Calculated properties

WNbSi [Pmmn, orthorhombic] | mBEEF (remark: doubtful: it includes the strain energy of another functional's geometry) | enthalpy of formation: -0.3 eV atom⁻¹
Zr<sub>3</sub>Pt<sub>3</sub>Ge<sub>2</sub>C [I-4m2, tetragonal] | PBEsol0 | computed band-gap energy: 1.7 eV
NbPt3 [P4/mmm] | DFT-PBEsol | Debye temperature from elastic constants: 319.8 K
Ga<sub>2</sub>AlNP<sub>2</sub> [P3m1, trigonal], ε<sub>biax</sub> = +1% in the (0001) plane | DFT-PBEsol | mean atomic volume: 17 A^3/atom
BaZn<sub>2</sub>SiSn [I4mm, tetragonal] | DFT (r2SCAN) | DOS near E<sub>F</sub> (about ±0.2 eV): 0.206 states/eV per atom | orientationally averaged unscreened plasma frequency: 3.648 eV | bare in-plane plasma frequency ω<sub>p</sub>,ab: 3.997 eV | intraband plasma energy for polarisation parallel to the c axis: 2.822 eV | ρ × λ (directional average): 30.12 10⁻¹⁶ Ω m² | in-plane ρ<sub>0</sub> × λ (⊥ c): 26.23 10⁻¹⁶ Ω m²
InGeTe<sub>2</sub> [R-3m, rhombohedral], uniaxial strain ∥ [1-100]: +0.5% | DFT (r2SCAN) | DOS near E<sub>F</sub> (about ±0.2 eV): 0.390 states/eV per atom | avg. Fermi velocity v<sub>F</sub>: 7.633 10⁵ m/s | E<sub>strain</sub>: 0.133 meV/atom | uniaxial stress (tension positive): 0.256 GPa
ordered Cd<sub>0.2</sub>Mg<sub>0.8</sub>O [I-4m2, tetragonal], [001]–[100] shear strain: +4.5% | PET-OMAD-S+D3(BJ) (machine-learned potential) | E<sub>strain</sub>: 4.324 meV/atom | shearing stress (τ): 2.466 GPa
ordered Ga<sub>0.75</sub>Al<sub>0.25</sub>P<sub>0.25</sub>As<sub>0.75</sub> [Pmm2, orthorhombic], ε<sub>biax</sub> = +1.5% in the (001) plane | PET-OMAD-S (machine-learned potential) | mean atomic volume: 22 A^3/atom
FeV<sub>2</sub>S<sub>6</sub> [C2/m, monoclinic] | r²SCAN+D3(BJ) | enthalpy of formation: -0.9 eV atom⁻¹
MgCd<sub>2</sub>Ti<sub>3</sub>Ru<sub>3</sub>Ir<sub>3</sub> [Imm2, orthorhombic] | LAK (remark: doubtful: it includes the strain energy of another functional's geometry) | enthalpy of formation: -0.5 eV atom⁻¹
Ag2ScGaSe4 [#82] | DFT-PBEsol | K<sub>0</sub>: 58 GPa
RbKCaO2 [I4mm] | DFT-PBEsol | wavenumber of the lowest-lying optical phonon at the Brillouin zone centre (negative if imaginary): -182.6 1/cm